First-principles data

Experiment gives CuInS2 (phase not stated) a band gap of 1.45 eV (photocathode material). When CuInS2 in Pmn21 is calculated with DFT-r2SCAN, the calculated bandgap is 0.00 eV.
When MgCdGe2As4 in I-4, tetragonal (uniaxial strain ∥ [100]: -1%) is calculated with PET-OMat-S (machine-learned potential), the energy relative to the unstrained structure is 0.335 meV atom⁻¹ and the uniaxial normal stress (compression negative) is -0.443 GPa.
When In3GaAs3P in R3m, rhombohedral is calculated with DFT-HSE06, the calculated E_g^dir is 0.411 eV.
We ran DFT-PBEsol on KRhS2 in R-3m (on the lattice of AgRhS2) and found that its DOS near E_F (about ±0.2 eV) is 0.140 states/eV per atom.